β-Si3N4(0001) functionalized with NH2 at 6.0/nm² and NH at 6.0/nm², band of the antisymmetric N-C stretch of CH3 bonded to N (mixed with the skeletal bend at Si bonded to C and three N; 2 modes per cell) at the reacting site after the step N-H* + SiMe2(NMe2)2 → N-SiMe(NMe2)2* + CH4, computational cell 1.5 nm² in area by r2SCAN+rVV10 (remark: not checked against measurements; the product may have lower forms) → infrared intensity (per cell, field normal to the surface) 22 km/mol
hydrogenated a-SiCN containing 39 atom % H (Si36N22C28H54 supercell), reaction Si-C + HCl → Si-Cl + H-C of one molecule with one Si-C bond, attack on Si bonded to 1 N and 3 C, cleaving one typical 1.87 Å bond to C that carries 2 H and 2 Si, at 105°, 113° and 117° to that bond by PBE0-D3(BJ) on r2SCAN+rVV10 geometries (remark: the glass is a bond-switching model) → computed gap of the cell at Γ (before the molecule comes) 5.49 eV, computed gap of the cell at Γ (with the molecule beside it, before it reacts) 5.52 eV, computed gap of the cell at Γ (in the product) 5.74 eV
pristine NiAl(110), Mo atom (bonded to O and 4 Cl, and to Ni of the surface) of intact adsorbed MoOCl4, adsorption density 1.08 nm⁻² by RPBE ΔSCF on r2SCAN+rVV10 geometries (remark: its lab check passed, but had no case like this; may be in another magnetic state; its calibration, in a metal, may not carry over; at best metastable, as a reacted form is lower; less sure for a transition metal in a compound) → core-level Mo 3d5/2 binding energy (from the Fermi level, calibrated to one measured line) 228.89 eV
sapphire (Al2O3), pair made of a carbon-for-aluminum substitution and a carbon-for-oxygen substitution, net charge +3 e by r2SCAN (remark: such values missed their lab check) → initial-state O 1s binding-energy shift from the perfect crystal (one atom 3.1 Å from the defect's centre) 1.24 eV, initial-state O 1s binding-energy shift from the perfect crystal (one atom 3.5 Å from the defect's centre) 1.40 eV, initial-state O 1s binding-energy shift from the perfect crystal (one atom 3.7 Å from the defect's centre) 1.40 eV
bilayer of MoSSe (S-Mo-Se from the bottom) in AbA BcB stacking, registry given bottom first, anions in caps by LDA (remark: not checked against measurements) → valence band maximum relative to the vacuum above -4.761 eV, conduction band minimum relative to the vacuum above -3.845 eV
gas-phase ion-pair formation e⁻ + SnH(OMe)3 → SnH(OMe)2⁻ + OCH3⁺ (rearranged) + e⁻ by B2GP-PLYP-D3(BJ)//ωB97X-D3(BJ) (remark: not checked against measurements) → thermochemical threshold energy at 0 K 7.91 eV
alpha-cristobalite SiO2 (101) surface, single silanol coverage 4.9 /nm², reaction O-H* + Zr(NEtMe)4 → O-Zr(NEtMe)3* + HNEtMe (first ligand exchange), slab model with a 1.63 nm² lateral cell by rev-vdW-DF2//r2SCAN+rVV10 (remark: not checked against measurements) → reaction energy (from the separated reactants to the separated products, at the best site found) -1.87 eV
Si, boron interstitial, charge 0, spin 1/2, about Cs symmetry, nucleus: Si with 1 B at 1.98 Å and 3 Si at 2.36 to 2.52 Å, part of the defect, 1.98 Å from the atom with the most spin by HSE06 (remark: this charge is never the stable one; the isotropic part lacks core polarization) → isotropic ²⁹Si hyperfine coupling a -29.3 MHz, axial ²⁹Si hyperfine coupling b (A∥ = a + 2b) -11.8 MHz
a single Cu adatom on monolayer MoS2 under 1.5% of biaxial tension by rev-vdW-DF2 (remark: the same calculation in r2SCAN+rVV10 missed its lab check on metal adatoms) → adsorption energy from the free atom (negative if bound) -1.451 eV
gaseous SiMe(OH), name: hydroxo(methyl)silicon by binary-encounter-Bethe (BEB) theory on Hartree-Fock orbitals with an ωB97M-V threshold (remark: not checked against measurements) → total electron-impact ionization cross section at 10 eV 0.370 Å², total electron-impact ionization cross section at 12 eV 0.860 Å², total electron-impact ionization cross section at 15 eV 1.57 Å², total electron-impact ionization cross section at 20 eV 3.35 Å², total electron-impact ionization cross section at 30 eV 5.84 Å², total electron-impact ionization cross section at 50 eV 7.75 Å²
CH3CNCH3 on Co/Si-terminated CoSi2(110) by r2SCAN+rVV10//rev-vdW-DF2 (remark: the same calculation in rev-vdW-DF2 missed its lab check) → formation energy (against CH4(g), NH3(g) and H2(g)) 2.22 eV
gas-phase reaction GaF3(NH3) → GaF3 + NH3 by PBE0-D3(BJ) → Ga-N distance to the leaving ligand in the reactant 2.042 Å, total Wiberg-Mayer bond order to the leaving ligand 0.44, relaxed force constant of the bond that breaks 137 N/m, Bader charge on the leaving ligand in the reactant 0.17 e, electronic dissociation energy to unrelaxed fragments 187 kJ/mol
Ti-doped polar orthorhombic HfO2 (Pca2₁) with Ti on 6.25% of cation sites, stress-free, Hf30Ti2O64 SQS supercell, one configuration by PBEsol (remark: not checked against measurements) → mean optical permittivity 5.29
clean copper (100) surface, HfCl4 adsorbed, at a gas pressure of 10 Pa, in a 1.01 nm² simulation cell by transition-state theory on r2SCAN+rVV10 → log10 of the equilibrium fractional coverage by the intact molecule, ignoring reactions (250 °C) 0.0
the gas-phase oxidative addition Ir(acac)(CO)2 + CH3OH → IrH(CH3O)(acac)(CO)2, acac: acetylacetonate by ωB97X-D3(BJ) → activation entropy at 298 K and 1 bar (from separated reactants, singlet path) -155.6 J/(mol K), zero-point contribution to the activation enthalpy (from separated reactants, singlet path) -8.6 kJ/mol
InAs (F-43m) with 6.25% of the In atoms replaced by Ge (1.1×10²¹ cm⁻³), neutral dopants in a periodic supercell, lattice constants fixed at the undoped r2SCAN+rVV10 values, without SOC by TASK on r2SCAN geometries (remark: not checked against measurements) → shift on doping of the lowest level into which the conduction band edge splits -0.336 eV, spectral weight of the lowest level into which the conduction band edge splits 89 %, shift on doping of the second-lowest level into which the conduction band edge splits 1.414 eV, spectral weight of the second-lowest level into which the conduction band edge splits 10 %
ZnO, sodium-for-zinc substitution, defects of charge -1, no scattering by free electrons or holes, mean over crystal directions by PBEsol (partly with r2SCAN force constants) + T-matrix and Boltzmann transport (remark: the same calculation in r2SCAN missed its lab check on dopants that give free carriers; the defect's scattering is probably a little low) → lattice thermal conductivity at 300 K (1e17 defects/cm³) 46.4 W/(m K), lattice thermal conductivity at 300 K (1e18 defects/cm³) 46.3 W/(m K), lattice thermal conductivity at 300 K (1e19 defects/cm³) 45.4 W/(m K), lattice thermal conductivity at 300 K (1e20 defects/cm³) 38.6 W/(m K), lattice thermal conductivity at 300 K (1e21 defects/cm³) 19.5 W/(m K)
pair of neutral Ga and Zr atoms in vacuum, lowest state found, a positive value means Zr is the positive end of the dipole by scalar-relativistic r2SCAN → dipole moment (1.3 Å apart) 5.55 D, dipole moment (1.4 Å apart) 5.42 D, dipole moment (1.5 Å apart) 5.30 D, dipole moment (1.6 Å apart) 2.39 D, dipole moment (1.8 Å apart) 1.73 D, dipole moment (2 Å apart) 1.70 D
(0001) surface of 4H-SiC with every top-layer Si atom terminated by a single OH, C atom (in C3H9Si; bonded to 3 H and Si; one of 3 alike) of the adsorbed product of the step O-H* + SiMe3(NMe2) → O-SiMe3* + HNMe2, adsorption density 1.02 nm⁻² by HSE06 ΔSCF on r2SCAN+rVV10 geometries (remark: its lab check passed, but had no case like this; an idealized termination; the product may have lower forms) → core-level C 1s binding energy (from the vacuum level of the adsorbate-free surface, calibrated to one measured line) 288.96 eV, core-level C 1s binding-energy shift (relative to the substrate's own line) 1.11 eV
amorphous ternary oxide containing indium and zinc in a mole ratio of 1 to 3, Zn atom (bonded to 4 O; 2.74 Å from the defect) at an O vacancy holding one H (charge +1; as H on metal; the missing O was bonded to 2 In and 2 Zn; nearest metals In at 2.1 Å, Zn at 2.2 Å, In at 2.5 Å, Zn at 2.7 Å and Zn at 2.7 Å) by r2SCAN (remark: not checked against measurements; a learned potential made the glass; without the cell's charged background, about 0.2 eV higher per unit of positive charge; with the core hole its sign may differ) → initial-state Zn 1s binding-energy shift (relative to its element's mean in the defect-free film) 0.22 eV, initial-state Zn 1s binding-energy shift (relative to the same atom without the defect) 0.25 eV
unsupported 6-cation-layer (001) slab cleaved from ferroelectric o-HfO2 (Pca21), polar axis along c, N substituted for O on the positive face and F for O on the negative face, 1 of each per 26 Å² cell by r2SCAN+rVV10 (remark: not checked against measurements) → spacing between cation layers 1 and 2 (counted from the polarization's positive face) 2.228 Å, spacing between cation layers 2 and 3 (counted from the polarization's positive face) 2.543 Å, spacing between cation layers 3 and 4 (counted from the polarization's positive face) 2.494 Å, spacing between cation layers 4 and 5 (counted from the polarization's positive face) 2.530 Å, spacing between cation layers 5 and 6 (counted from the polarization's positive face) 2.492 Å
O_i in a-Ga-Zn-O (Ga:Zn = 2:1), site where it relaxes to a peroxide ion in the 0 charge state, with one O coordinated to Ga at 2.04 and 2.21 Å and the other to Zn at 1.94 Å and Ga at 2.03 Å by HISS (remark: a learned potential made the glass; not checked against measurements, and a related check on crystals missed; a single hole may be bound too weakly; one site in one model) → transition level below conduction band (0/-1) 1.90 eV, transition level below conduction band (-1/-2) 2.42 eV, transition level above valence band (0/-1) 2.37 eV, transition level above valence band (-1/-2) 1.84 eV
rutile TiO2 supercell (8 formula units) with 2 Ga substituting for Ti and 2 Cl for O, lowest-energy configuration in the search, zero-stress geometry, symmetry Cm, a ≤ b along the parent rutile axes by LDA (remark: the same calculation in PBEsol on the r2SCAN+rVV10 structure missed its lab check) → optical permittivity along a 5.62, optical permittivity along b 5.62, optical permittivity along c 6.74
interstitial O near the a-HfO2/a-InGaZn4O7 interface, 2.8 Å into the amorphous InGaZn4O7 from interface 1, bonded to 1 In + 1 O + 1 Zn at charge +1, bonded to 1 Ga + 3 Zn at charge -2 by HSE06 (remark: one site in one model; a metastable level; the glass itself may hold the carrier; the defect moves or rebonds away from this site; its depth differs with its charge; this method missed its lab check) → transition level above valence band of amorphous HfO2 (-1/-2) 1.39 eV, transition level below conduction band of amorphous HfO2 (-1/-2) 4.17 eV